Calculated properties

| compound | space group | system | functional | E_vac − E_CBM [eV] |
|---|---|---|---|---|
| trigonal SrTa₂O₆ | P-31m, trigonal | (11-20) surface, t_film = 10.6 Å | r2SCAN | 3.3 |
| orthorhombic In₂AlN₂As | Imm2, orthorhombic | (100) surface, t_film = 7.3 Å | HSE06 | 4.2 |